First-principles data

Q: What does PET-OMat-S (machine-learned potential) give for FeCo2Te4 (space group C2/m)?
A: The E_form is -0.1 eV per atom.

Q: What does LDA give for SnSi5Ge6 (space group Pmm2)?
A: The E_form is 0.0 eV per atom.

Task: estimate the MACE-MPA-0 (machine-learned potential) result for Ga2AlN3 (space group P3m1) (P3m1 ordered phase, 33% dissimilar pairs).
Answer: E_form -0.8 eV per atom

Task: estimate the PBEsol result for β-germanium(IV) nitride (remark: doubtful: it includes the strain energy of another functional's geometry).
Answer: E_form -0.2 eV per atom
Experimentally, Ge3N4 (phase not stated) has a formation enthalpy of -68.2 kJ/mol (298 K).

Q: What does SevenNet-0 (machine-learned potential) give for Ba3SrNb2O9 (space group P-3m1)?
A: The E_form is -2.9 eV per atom.

Q: What does PBE give for CuBS2 (space group R3m)?
A: The E_form is -0.1 eV per atom.

Q: What does PET-OMat-S (machine-learned potential) give for AgCrZrS4 (space group P2/m)?
A: The E_form is -0.9 eV per atom.

Task: estimate the r²SCAN result for HfTi4Cr2N7 (space group R3m) (remark: doubtful: it includes the strain energy of another functional's geometry).
Answer: E_form -1.6 eV per atom

Q: What does PBE give for In3BP4 (space group P-43m)?
A: The E_form is -0.1 eV per atom.

Q: What does optB88-vdW give for KLaRu2O6 (space group Imm2) (remark: doubtful: it includes the strain energy of another functional's geometry)?
A: The E_form is -2.0 eV per atom.

Q: What does PET-MAD-S 1.6 (machine-learned potential) give for KTlAl2H8 (space group Cmmm)?
A: The E_form is 0.0 eV per atom.

Q: What does WC give for Ru2CoNiPt4 (space group R-3m) (remark: doubtful: it includes the strain energy of another functional's geometry)?
A: The E_form is 0.3 eV per atom.